Computed values

We ran r2SCAN on an O atom (bonded to 1 Ga and 3 Zn; 3.75 Å from the defect) at an O vacancy with one H 2.7 Å away (charge -1; as H on metal; the missing O was bonded to 1 In and 3 Zn; the metals nearest to the vacant site are In at 1.4 Å, Zn at 2.2 Å, Zn at 2.4 Å, Zn at 3.0 Å and In at 3.2 Å) in amorphous-phase InGaZnO$_4$ (remark: not checked against measurements; a learned potential made the glass; metals trap two of the electrons, and in HSE06 such forms are almost never as stable as charge +1; includes a lasting rearrangement of the glass; without the cell's charged background, about 0.2 eV higher per unit of positive charge; with the core hole its sign may differ) and found that its initial-state O 1s core-level binding energy shift relative to the O average in the defect-free film is 0.48 eV and its initial-state contribution to the O 1s binding energy shift, referenced to the same atom with no defect present is 0.03 eV.
When a shorted capacitor of polar (Pca21) Hf0.5Zr0.5O2 (001) between Ti-ended TiN(111) electrodes (8 cation planes thick, ordered alloy, rock-salt TiN strained to fit the film, single domain, polarization counted from cubic fluorite, with Si in place of all the outermost cations at its top interface, at the top electrode) is calculated with r2SCAN+rVV10 (remark: this method missed its lab check; an interface reacted; includes any change in the interface's bonding), the Φ$_n$(P away from electrode) − Φ$_n$(P toward electrode) is 1.14 eV and the λ$_{eff}$ is 0.114 angstrom.
When an intermediate species in the vapor-phase ligand exchange of RhCl(CO)$_2$ with SiF$_4$ producing RhF(CO)$_2$ and SiClF$_3$ (singlet, with both the reactant and the product bonds) is calculated with ωB97X-D3(BJ), the relative entropy at 298 K and 1 bar (vs. separated reactants) is -168.6 J/(mol K) and the Hirshfeld charge of the first reactant fragment is 0.28 e.
We ran r2SCAN+rVV10//rev-vdW-DF2 on the reaction Mo(CH2CHCH2)3(CH2CHCH)* → Mo(CH2CHCH2)3* + CH2CHCH* on Mo(110) precovered with 9.1 O per nm² (1.75 nm² cell) (remark: the same calculation in rev-vdW-DF2 missed its lab check on clean surfaces' barriers; the clean surface was searched harder than the layer; the clean surface's cell may differ in width; the clean surface's value is doubtful) and found that its ΔE$_a$,app (covered − clean), with gas-phase reference states is 2.26 eV.
When the hydrogen–vacancy complex (H$_{\mathrm{i}}$–V$_{\mathrm{Zr}}$) in zircon (ZrSiO$_4$) (charge -3, atom: O with 1 H at 0.98 Å, 1 Si at 1.64 Å and 1 Zr at 2.27 Å, 1.0 Å from the defect) is calculated with r2SCAN ΔSCF (remark: such values missed their lab check), the O 1s core-level shift relative to the perfect crystal is 1.03 eV, the initial-state component of the oxygen 1s XPS chemical shift, referenced to the defect-free host is 0.30 eV and the screening contribution to the O 1s binding-energy shift with respect to the pristine crystal is 0.73 eV.
When an N atom (in NH2; bonded to 2 H, and to 2 Ga of the surface) of the adsorbed product of the step NH3 → NH2* + H* (NH3 dissociates at a bond to H) on bare GaN(10-10) (coverage 1.01 per nm²) is calculated with HSE06 ΔSCF on r2SCAN+rVV10 geometries (remark: its lab check passed, but had no case like this; the product may have lower forms), the E$_B$(N 1s) (adsorbate-free surface E$_{vac}$ = 0, calibrated to one experimental line) is 403.62 eV and the XPS chemical shift of N 1s from the substrate component is 1.83 eV.
We ran optB88-vdW//rev-vdW-DF2 on the reaction SiH3N(C(CH3)(NCH(CH3)2))(CH(CH3)2)* → SiH2N(C(CH3)(NCH(CH3)2))(CH(CH3)2)* + H* on Si-terminated NiSi2(111) (remark: the same calculation in rev-vdW-DF2 missed its lab check; a lower, chelated state may have been missed) and found that its activation energy from the adsorbed reactant is 0.84 eV.
We ran HSE06-D3//r2SCAN+rVV10 on BCl$_3$ on the bare Si(111) (2×2) adatom–rest-atom surface (coverage 0.65 per nm², reacted: split into BCl2 (on Si) and Cl (on Si), 1 B-Cl bond opened) (remark: the same calculation in r2SCAN+rVV10 missed its lab check; other products may be lower) and found that its reactive adsorption energy relative to the gas-phase molecule (negative = exothermic) is -2.14 eV.